unbroken Si-O bond near the SiO2-on-4H-SiC(11-20) interface, 0.2 Å into the 4H-SiC from interface 1, total charge 0, reaction: Si-O + H2 → Si-H + H-O by RPBE (remark: one path at one site in one model; not checked against measurements) → Ea (forward) 3.10 eV, reverse reaction barrier 1.31 eV, energy difference between final and initial states, E_f − Ei 1.79 eV
O vacancy near the interface of SiO2 on a Si0.5Ge0.5(001) layer strained to the Si lattice, 2.0 Å into the amorphous SiO2 from interface 1, total charge 0, reaction: Si-Si + H2 → Si-H + H-Si by r²SCAN+rVV10 (remark: one path at one site in one model; may include a change elsewhere in the stack; not checked against measurements) → Ea (forward) 1.81 eV, reverse reaction barrier 2.32 eV, energy difference between final and initial states, E_f − Ei -0.50 eV
V_O near the interfaces of a HfO2/SiO2 bilayer on Si(110), 0.9 Å into the amorphous HfO2 from interface 2, the first interface of SiO2 with HfO2, total charge +1, reaction: H in the O vacancy → the vacancy + H on a nearby anion by HSE (remark: one path at one site in one model; not checked against measurements) → Ea (forward) 3.13 eV
an O vacancy near the interface of monoclinic HfO2(001) on amorphous SiO2, 6.0 Å into the amorphous SiO2 from interface 1, total charge 0, reaction: Si-Si + NH3 → Si-NH2 + H-Si by HISS (remark: one path at one site in one model; not checked against measurements) → Ea (forward) 2.11 eV, reverse reaction barrier 2.44 eV, energy difference between final and initial states, E_f − Ei -0.33 eV